First-principles data

DFT-r2SCAN run on PdPtNi2Si4 (space group No. 6), +1.5% [010] uniaxial strain finished: longest Si–neighbour distance in the first coordination sphere = 2.726 Å, strain averaged over the two transverse directions = -0.579 %
DFT-PBEsol run on NbWMoSi6 (space group No. 42) finished: longest Si–neighbour distance in the first coordination sphere = 2.652 Å
DFT-PBEsol run on ordered CoGe0.5Si0.5 (space group No. 4), +2.4% [001] uniaxial strain finished: longest Si–neighbour distance in the first coordination sphere = 2.837 Å, strain averaged over the two transverse directions = -0.686 %
DFT-PBE run on ordered Ge0.75Si0.25O2 (space group No. 71) finished: longest Si–neighbour distance in the first coordination sphere = 1.882 Å
DFT-r2SCAN run on C54 TiSi2, under 4.5 GPa pressure finished: longest Si–neighbour distance in the first coordination sphere = 2.762 Å, relative volume variation = -2.843 %
DFT-PBE run on Co6HfZr2Si6 (space group C2/m), +1.5% uniaxial strain along [100] finished: longest Si–neighbour distance in the first coordination sphere = 2.379 Å, strain averaged over the two transverse directions = -0.393 %
DFT-PBE run on TiGeSi (space group C2/c), +0.5% uniaxial strain along [100] finished: longest Si–neighbour distance in the first coordination sphere = 2.862 Å, strain averaged over the two transverse directions = -0.078 %
DFT-PBEsol run on Ge11Si (space group No. 8), ε_biax = -1% in the (010) plane finished: longest Si–neighbour distance in the first coordination sphere = 2.421 Å, εzz (z normal to the (010) plane) = 0.508 %